First-principles data

Formula & Symmetry & Case & Method & Remark & Result \\
\hline
beta-gallium oxide & - & carbon at an interstitial site, net magnetization 0 μB (q = +2), 1 μB (q = +1) & hybrid DFT (HSE06) & one charge is never the lowest (negative U); from an extrapolated curve; such barriers missed their lab check, and real ones can be far lower & electron capture barrier E$_b$ (classical, CCD, initial charge state q = +2) 0.18 eV; E$_b$ (Marcus), electron capture, q = +2 0.18 eV \\
beta-silicon nitride & P6$_3$/m, no. 176 & antimony-on-silicon substitution, total magnetic moment 1 μB for q = 0 and 0 μB for q = -1, metastable configuration at q = -1 & hybrid DFT (HSE06) & one charge is never the lowest (negative U); such barriers missed their lab check, and real ones can be far lower & electron capture barrier E$_b$ (classical, CCD, initial charge state q = 0) 0.35 eV; E$_b$ (Marcus), electron capture, q = 0 0.23 eV; height of the crossing point above the initial-state minimum in the configuration coordinate diagram, hole capture at q = -1 2.16 eV; Marcus activation energy for hole capture by the defect in charge state -1 1.32 eV \\
monoclinic hafnium oxide & P2$_1$/c, no. 14 & carbon at an interstitial site, total magnetic moment 1 μB for q = +3 and 0 μB for q = +2, metastable configuration at q = +2 & DD-r2SCAN & one charge is never the lowest (negative U); the host also self-traps holes; such barriers missed their lab check, and real ones can be far lower & height of the crossing point above the initial-state minimum in the configuration coordinate diagram, hole capture at q = +2 0.14 eV; Marcus activation energy for hole capture by the defect in charge state +2 0.11 eV \\
diamond cubic silicon & Fd$\bar{3}$m, no. 227 & pair made of a carbon substitutional and hydrogen at an interstitial site, net magnetization 1 μB (q = 0), 0 μB (q = -1) & hybrid DFT (HSE06) & such barriers missed their lab check, and real ones can be far lower & electron capture barrier E$_b$ (classical, CCD, initial charge state q = 0) 0.01 eV; E$_b$ (Marcus), electron capture, q = 0 0.01 eV \\
wurtzite GaN & P63mc & Si on N's site, net spin 0 μB at charge +3 and 1 μB at charge +2 & HISS & it has rearranged away from the named sites; one charge is never the lowest (negative U); the same atoms are lower as another defect; from an extrapolated curve; such barriers missed their lab check, and real ones can be far lower & electron capture barrier E$_b$ (classical, CCD, initial charge state q = +3) 0.93 eV \\
bixbyite indium oxide & - & iron-on-indium substitution, at the In site with 6 O neighbors (average distance 2.19 Å), spin moment 4 μB in the +1 charge state and 5 μB in the 0 charge state & DD-r2SCAN & the host also self-traps holes; from an extrapolated curve; such barriers missed their lab check, and real ones can be far lower & height of the crossing point above the initial-state minimum in the configuration coordinate diagram, hole capture at q = 0 0.02 eV \\
alpha-Al2O3 & R-3c & Fe on Al's site, net spin 5 μB at charge 0 and 4 μB at charge -1 & hybrid DFT (HSE06) & from an extrapolated curve; such barriers missed their lab check, and real ones can be far lower & electron capture barrier E$_b$ (classical, CCD, initial charge state q = 0) 1.81 eV \\
IGZO (InGaZnO$_4$) & P2/m, no. 10 & selenium-on-oxygen substitution, ordered-cation cell, O site, neighbours 1 Ga + 3 In, d$_{avg}$ = 2.15 Å, M = 0 μB (q = +6), M = 1 μB (q = +5), metastable at q = +6 & DD-r2SCAN & it has rearranged away from the named sites; the same atoms are lower as another defect; a lower electronic state was found; one charge is never the lowest (negative U); an unsure charge correction; one vibration describes it poorly; from an extrapolated curve; such barriers missed their lab check, and real ones can be far lower & electron capture barrier E$_b$ (classical, CCD, initial charge state q = +6) 0.00 eV; E$_b$ (Marcus), electron capture, q = +6 0.00 eV; Marcus activation energy for hole capture by the defect in charge state +5 0.11 eV \\
hexagonal lanthanum oxide & - & yttrium-on-lanthanum substitution, net magnetization 0 μB (q = 0), 1 μB (q = -1) & HISS & from an extrapolated curve; such barriers missed their lab check, and real ones can be far lower & electron capture barrier E$_b$ (classical, CCD, initial charge state q = 0) 0.19 eV; E$_b$ (Marcus), electron capture, q = 0 0.20 eV \\
diamond-cubic Ge & Fd-3m & Ag on Ge's site, net spin 1 μB at charge 0 and 2 μB at charge -1 & DFT (r2SCAN) & the spin is unsure; the carrier changes its orbital on the way; depends on the cell's size; such barriers missed their lab check, and real ones can be far lower & electron capture barrier E$_b$ (classical, CCD, initial charge state q = 0) 0.24 eV; E$_b$ (Marcus), electron capture, q = 0 0.45 eV; Marcus activation energy for hole capture by the defect in charge state -1 0.19 eV \\
4H-silicon carbide & - & fluorine-on-carbon substitution, C_h site, net magnetic moment 1 μB at q = 0 and 0 μB at q = -1, not the lowest-energy form but a metastable one at q = 0 & HISS & such barriers missed their lab check, and real ones can be far lower & electron capture barrier E$_b$ (classical, CCD, initial charge state q = 0) 0.01 eV; E$_b$ (Marcus), electron capture, q = 0 0.02 eV \\
HfSiO4 & I41/amd & vacancy of Hf, net spin 1 μB at charge +1 and 0 μB at charge 0 & DD-r2SCAN & the carrier changes its orbital on the way; from an extrapolated curve; such barriers missed their lab check, and real ones can be far lower & height of the crossing point above the initial-state minimum in the configuration coordinate diagram, hole capture at q = 0 0.02 eV \\
monoclinic ZrO2 & P21/c & interstitial F, net spin 2 μB at charge +1 and 1 μB at charge 0, in a metastable form at charge +1 & hybrid DFT (HSE06) & the same atoms are lower as another defect; the host also self-traps holes; such barriers missed their lab check, and real ones can be far lower & height of the crossing point above the initial-state minimum in the configuration coordinate diagram, hole capture at q = 0 0.07 eV \\
α-quartz SiO2 & P3221 & Zn on Si's site, net spin 1 μB at charge -1 and 0 μB at charge -2 & DD-r2SCAN & the carrier changes its orbital on the way; such barriers missed their lab check, and real ones can be far lower & electron capture barrier E$_b$ (classical, CCD, initial charge state q = -1) 2.18 eV; E$_b$ (Marcus), electron capture, q = -1 2.42 eV; Marcus activation energy for hole capture by the defect in charge state -2 1.80 eV \\
zinc-blende indium phosphide & - & iridium-on-indium substitution, net magnetization 2 μB (q = 0), 3 μB (q = -1) & DFT (r2SCAN) & the spin is unsure; such barriers missed their lab check, and real ones can be far lower & electron capture barrier E$_b$ (classical, CCD, initial charge state q = 0) 0.00 eV; E$_b$ (Marcus), electron capture, q = 0 0.00 eV; Marcus activation energy for hole capture by the defect in charge state -1 0.91 eV \\
C & Fd-3m & Os on C's site, net spin 0 μB at charge 0 and 1 μB at charge -1 & DD-r2SCAN & from an extrapolated curve; such barriers missed their lab check, and real ones can be far lower & electron capture barrier E$_b$ (classical, CCD, initial charge state q = 0) 0.01 eV \\
zinc-blende Si$_{0.5}$Ge$_{0.5}$ & - & nickel-on-silicon substitution, ordered-alloy cell, N↑ − N↓ equivalent to 1 μB with defect charge -1 and 2 μB with defect charge -2 & hybrid DFT (HSE06) & the spin is unsure; from an extrapolated curve; such barriers missed their lab check, and real ones can be far lower & height of the crossing point above the initial-state minimum in the configuration coordinate diagram, hole capture at q = -2 0.68 eV \\
zinc-blende GaP & F-43m & Au on Ga's site, net spin 1 μB at charge -1 and 0 μB at charge -2 & DFT (r2SCAN) & such barriers missed their lab check, and real ones can be far lower & electron capture barrier E$_b$ (classical, CCD, initial charge state q = -1) 1.90 eV; E$_b$ (Marcus), electron capture, q = -1 1.56 eV; Marcus activation energy for hole capture by the defect in charge state -2 1.01 eV \\